DFT results

Ba4ScPb3O12 (Im-3m), As_Pb center, substitution level 1/6 / PET-OMat-S (machine-learned potential) / substitution energy -2.69 eV
La2Pt4Al3Si (P-4m2), Au substituting for Pt (site 1 of 3), 1 in 16 / PET-OMat-S (machine-learned potential) / substitution energy 0.89 eV
In2AlAs3 (P63mc), Zn_In center (site 1 of 2), substitution level 1/16 / r²SCAN+D3(BJ) / substitution energy 0.63 eV
Sr5Se4Te (I4/m), S_Se center, substitution level 1/16 / vdW-DF3-opt2 (remark: doubtful: it includes the strain energy of another functional's geometry) / substitution energy -0.25 eV
TaCoCuAl (P4mm), Ir substituting for Co, 1 in 8 / r²SCAN+rVV10 / substitution energy -0.98 eV
Sr2Zn5Sn3 (Cmm2), Ca_Sr center (next to 4 Sn and 12 Zn), substitution level 1/6 / BEEF-vdW (remark: doubtful: it includes the strain energy of another functional's geometry) / substitution energy 0.32 eV
cubic Gd2O3, Mo_Gd center (site 2 of 2), substitution level 1/16 / HSE / substitution energy 5.74 eV
Mg6Rh2Pd (P-3m1), Ag_Mg center (next to 3 Mg, 1 Pd and 3 Rh), substitution level 1/24 / HSE / substitution energy 0.56 eV
Pd4Ag (C2/m), In substituting for Pd (next to 4 Ag and 8 Pd), 1 in 28 / r²SCAN / substitution energy -1.87 eV
LiScPdSn (F-43m), Pb_Sn center, substitution level 1/8 / LDA (remark: doubtful: it includes the strain energy of another functional's geometry) / substitution energy 0.75 eV
Ir2Pt (Cmcm), Zn_Pt center, substitution level 1/12 / GGA-PBEsol / substitution energy -0.45 eV
NbTi3O8 (Pmm2), F substituting for O (site 2 of 6), 1 in 16 / HSE (remark: doubtful: it includes the strain energy of another functional's geometry) / substitution energy 0.79 eV
CoWP2 (P63/mmc), Cu substituting for Co, 1 in 8 / MACE-MPA-0 (machine-learned potential) / substitution energy 1.33 eV
Mn2FeGaC (P2/m), N substituting for C, 1 in 6 / GGA-PBEsol (remark: doubtful: it relaxed to a cell whose proportions differ from the given one's by over 8%) / substitution energy -1.08 eV
BaSrMnO4 (I4mm), Pb_Sr center, substitution level 1/4 / GGA-PBEsol / substitution energy 4.00 eV
Ca2IrNiO6 (C2/m), Ru_Ir center, substitution level 1/4 / r²SCAN / substitution energy -0.84 eV
InSiTe3 (P-31m), Fe_In center, substitution level 1/6 / mBEEF (remark: doubtful: it includes the strain energy of another functional's geometry) / substitution energy 1.25 eV
VWCr2 (P4/mmm), Hf_W center, substitution level 1/8 / r²SCAN+SOC / substitution energy 0.96 eV
wurtzite ZnSe (P63mc), Sc_Zn center, substitution level 1/24 / HSE (remark: doubtful: it includes the strain energy of another functional's geometry) / substitution energy -0.42 eV
MgV2HfO6 (R3), Ta_Hf center, substitution level 1/4 / GGA-PBEsol / substitution energy 2.06 eV
ε-InSe, Mo_In center (site 2 of 2), substitution level 1/16 / r²SCAN+rVV10 (remark: doubtful) / substitution energy 2.85 eV
InAl2NAs2 (Cm), Si substituting for N, 1 in 6 / MACE-MPA-0 (machine-learned potential) / substitution energy 2.23 eV
γ-MoC, Au_Mo center, substitution level 1/18 / MACE-MPA-0 (machine-learned potential) / substitution energy 4.20 eV
RbKAu2S2 (Amm2), As_S center (6-fold site), substitution level 1/8 / r²SCAN+D3(BJ) / substitution energy 1.77 eV
t-LaNbO4, Zn_Nb center, substitution level 1/10 / GGA-PBEsol / substitution energy 11.05 eV
tetragonal PbTiO3 (P4mm), Hf_Pb center, substitution level 1/8 / HSE (remark: doubtful: it includes the strain energy of another functional's geometry) / substitution energy -2.13 eV
YCo2Ge2 (Cmme), Al substituting for Co (5-fold site), 1 in 12 / MACE-MPA-0 (machine-learned potential) / substitution energy 0.68 eV
ScPt2Si2 (P4/nmm), Ta substituting for Sc, 1 in 8 / GGA-PBEsol / substitution energy 2.12 eV
TiS3 (P21/m), La substituting for Ti, 1 in 8 / rVV10 / substitution energy -0.30 eV
Ba4Nb2O9 (P63/m), Sr substituting for Ba (site 3 of 3), 1 in 8 / HSE / substitution energy -0.12 eV
CsCeCdSe3 (Cmcm), Rb substituting for Cs, 1 in 6 / GGA-PBEsol / substitution energy 0.20 eV
YAg6Al4 (P-6m2), In_Ag center (11-fold site), substitution level 1/18 / GGA-PBEsol / substitution energy 0.32 eV